First-principles data

HSE06+D3(BJ) predicts that a neutral Sn vacancy (site 2 of 6) in CdSn6ZnO8 in Pm (32-atom cell, from the pure elements) (remark: doubtful: it includes the strain energy of another functional's geometry) has a formation enthalpy of 1.9 eV.

PBEsol gives a neutral Si vacancy defect (Vac_Si) (site 10 of 11) in orthorhombic GeSi15 in No. 25 (supercell size: 32 atoms, chemical potential limit: Ge-rich) a formation enthalpy of 3.4 eV.